First-principles data

wurtzite AlN [P63mc], Ir on Al's site, charge -2, spin 1, about C3v symmetry, nucleus: Al with 4 N at 1.83 to 1.93 Å, 3.09 Å from the atom with the most spin, mean of 6 alike by r2SCAN on HSE06 geometries -> ²⁷Al quadrupolar coupling constant -6.79 MHz, N↑ − N↓ in the atom's Voronoi cell 0.014 electrons
corundum (aluminum(III) oxide), lanthanum substitutional on aluminum paired with a zinc substitutional on aluminum (La_Al–Zn_Al), charge 0, spin 1/2, about C1 symmetry, nucleus: Al with 6 O at 1.85 to 1.96 Å, 1.9 Å from the atom with the most spin by HSE -> ²⁷Al quadrupolar coupling constant 3.35 MHz, quadrupole asymmetry parameter 0.72, N↑ − N↓ in the atom's Voronoi cell 0.001 electrons, atomic s spin population ρs (PAW sphere) -0.001 electrons, integrated d spin density inside the atomic PAW sphere 0.002 electrons